Crystal; System; Theory; Remark; Result
the reaction Rh(hfac)(CO)2* + O* → Rh(CF3C(O)CC(CF3)O)(CO)2* + OH* on Rh(100); hfac: hexafluoroacetylacetonate; harmonic transition-state theory on r²SCAN+rVV10//rev-vdW-DF2; "the same calculation in rev-vdW-DF2 missed its lab check on barriers; the barrier may be too low, as DFT didn't follow the whole path"; "log10 of the forward rate constant in s⁻¹ at 200 °C, per site at unit coverages 0.2; log10 of the forward rate constant in s⁻¹ at 300 °C, per site at unit coverages 2.4; log10 of the forward rate constant in s⁻¹ at 400 °C, per site at unit coverages 3.9; log10 kb (s⁻¹ per site, unit coverages) at 300 °C 4.4"
the reaction Ru(C2H5)Cp(CO)2* → Ru(C2H4)Cp(CO)2* + H* on Ru(0001) precovered with 7.5 CO per nm²; 1.59 nm² cell; harmonic transition-state theory on rev-vdW-DF2; "this method missed its lab check on clean surfaces' barriers; may be too fast, as any rise to the separated fragments isn't counted"; "log10(kf/s⁻¹) at 200 °C 4.3; log10(kf/s⁻¹) at 300 °C 5.8; log10(kf/s⁻¹) at 400 °C 6.9; log₁₀ of the reaction probability per gas-surface collision at 300 °C, without blocking by the layer 0.0"
decomposition of NiCl₂* into NiCl* and Cl* over Ni/Si-terminated NiSi(010) (lattice constants ordered b < a < c); -; harmonic transition-state theory on rev-vdW-DF2; "this method missed its lab check on barriers; the saddle has no imaginary mode on a rigid slab; it probably has a faster way to split"; "log10(kf/s⁻¹) at 200 °C 12.1; log10(kf/s⁻¹) at 300 °C 12.1; log10(kf/s⁻¹) at 400 °C 12.1; log10 kb (s⁻¹ per site, unit coverages) at 300 °C 7.5; log10 of the probability of reaction per surface impingement from the gas at 300 °C 0.0"
CH₃CH₂CH₂CH₃(ads) → CH₃CH₂CH₂CH₂(ads) + H(ads) on TiSi(210) (Si termination, b < c < a setting); -; harmonic transition-state theory on RPBE//rev-vdW-DF2; the reactant is unbound in this method, so this means little; "log10(kf/s⁻¹) at 200 °C -0.9; log10(kf/s⁻¹) at 300 °C 1.4; log10(kf/s⁻¹) at 400 °C 3.0"
surface reaction H₂O₂(ads) → 2 OH(ads) on Mo(110) with N(CH₃)₂ preadsorbed at a coverage of 4.5 nm⁻²; periodic surface cell of 1.12 square nanometres; harmonic transition-state theory on r²SCAN+rVV10//rev-vdW-DF2; "the same calculation in rev-vdW-DF2 missed its lab check on clean surfaces' barriers; the layer rearranges into a higher form than its reference, and a lower one may exist; only an estimate, as no saddle converged"; "log10(kf/s⁻¹) at 200 °C 13.0; log10(kf/s⁻¹) at 300 °C 13.0; log10(kf/s⁻¹) at 400 °C 13.0; log10 kb (s⁻¹ per site, unit coverages) at 300 °C -34.7"
surface reaction CHCHCCO_ads → CHCHC_ads + CO_ads over Ir(100); -; harmonic transition-state theory on rev-vdW-DF2; this method missed its lab check on barriers; "log10(kf/s⁻¹) at 200 °C 8.8; log10(kf/s⁻¹) at 300 °C 9.7; log10(kf/s⁻¹) at 400 °C 10.2; log10 kb (s⁻¹ per site, unit coverages) at 300 °C 3.3"
decomposition of surface-bound AlH(CH₃)₂ to surface-bound AlH(CH₃) and CH₃ on aluminum-terminated Ni₂Al₃(101̄1); -; harmonic transition-state theory on optB88-vdW//rev-vdW-DF2; the same calculation in rev-vdW-DF2 missed its lab check on barriers; "log10(kf/s⁻¹) at 200 °C 9.1; log10(kf/s⁻¹) at 300 °C 9.6; log10(kf/s⁻¹) at 400 °C 10.0; log10 kb (s⁻¹ per site, unit coverages) at 300 °C 5.6; log10 of the probability of reaction per surface impingement from the gas at 300 °C 0.0"
the reaction Mo(CO)6* → Mo(CO)5* + CO* on Si-terminated tetragonal MoSi2(112) precovered with 3.6 N(CH3)2 per nm²; 1.65 nm² cell; harmonic transition-state theory on RPBE//rev-vdW-DF2; "may be too fast, as any rise to the separated fragments isn't counted; the reactant is unbound in this method, so this means little"; "log10(kf/s⁻¹) at 200 °C -36.2; log10(kf/s⁻¹) at 300 °C -28.3; log10(kf/s⁻¹) at 400 °C -22.8"